Calculated properties

- AuCdGaTe3 (P1): MACE-MPA-0 (machine-learned potential) highest zone-center phonon frequency of the computed cell 188.5 1/cm
- CaN6 (P21/m): HSE highest zone-center phonon frequency of the computed cell 2323 1/cm
- L10 PtPd (P4/mmm): MACE-MPA-0 (machine-learned potential) highest zone-center phonon frequency of the computed cell 178.8 1/cm
- orthorhombic AgPt2B (Cmmm): PET-MAD-S 1.6 (machine-learned potential) highest zone-center phonon frequency of the computed cell 700.6 1/cm
- tetragonal RbIF (I4/mmm): HSE highest zone-center phonon frequency of the computed cell 254.4 1/cm
- HgF2 (Fm-3m): r²SCAN highest zone-center phonon frequency of the computed cell 374.9 1/cm
- orthorhombic ordered Cd0.5Hg0.5S (Pmc21): r²SCAN highest zone-center phonon frequency of the computed cell 290.9 1/cm
- orthorhombic PtSrGeSi2 (Fmm2): MACE-MPA-0 (machine-learned potential) highest zone-center phonon frequency of the computed cell 360.7 1/cm
- trigonal PtKCsC2 (P3m1): GGA-PBEsol highest zone-center phonon frequency of the computed cell 1810 1/cm
- monoclinic ordered K0.5Na0.5CN (C2/c): PET-OMAD-S (machine-learned potential) highest zone-center phonon frequency of the computed cell 2105 1/cm
- orthorhombic AuCNS (Pnnm): r²SCAN highest zone-center phonon frequency of the computed cell 2197 1/cm
- rhombohedral ordered MgHf0.5Ti0.5O3 (R3): HSE highest zone-center phonon frequency of the computed cell 785.4 1/cm, E_mix (ref. MgTiO3 and MgHfO3, both R3c) 14.67 meV atom⁻¹
- monoclinic CaOBr (C2/m): MACE-MPA-0+D3(BJ) (machine-learned potential) highest zone-center phonon frequency of the computed cell 967.2 1/cm
- Nb2CoIr3 (C2/m): r²SCAN (remark: doubtful) highest zone-center phonon frequency of the computed cell 345.0 1/cm
- monoclinic InRb2CsBr2Cl2 (P2/m): r²SCAN highest zone-center phonon frequency of the computed cell 126.1 1/cm
- cubic Cu3HfSe4 (P-43m): GGA-PBEsol highest zone-center phonon frequency of the computed cell 260.9 1/cm, Poisson's ratio (Hill) 0.286, vL (polycrystal) 3.023 km s⁻¹, transverse sound velocity vt of the polycrystalline aggregate 1.654 km s⁻¹, θD from the mean sound velocity 196.0 K